With GGA-PBE, we obtain for monoclinic HfO2 (P21/c) (uniaxially strained by -1.5% along [010]) a distance from O to its farthest first-shell neighbor of 2.268 Å and an average lateral strain of 0.582 %.